Computed values

## BaVTeO6 (P-31c), (10-12) surface, on: anion
r2SCAN+U results
CH3 adsorption energy at an anion site: -0.09 eV

## CeSiO4 (I41/amd), (100) facet, on: anion
r²SCAN results
CH3 adsorption energy at an anion site: 0.06 eV

## MgNi4O8 (R-3m), (0001) facet, on: anion
r2SCAN+U results
CH3 adsorption energy at an anion site: -0.57 eV

## MnFe3O5 (Cmcm), (130) facet, on: anion
r2SCAN+U results
CH3 adsorption energy at an anion site: 0.64 eV

## Ba4Mn3TiO12 (R-3m), (01-12) facet, on: anion
r²SCAN results
CH3 adsorption energy at an anion site: 0.31 eV

## ZrV2O7 (Pa-3), (100) surface, on: anion
r2SCAN+U results
CH3 adsorption energy at an anion site: 0.75 eV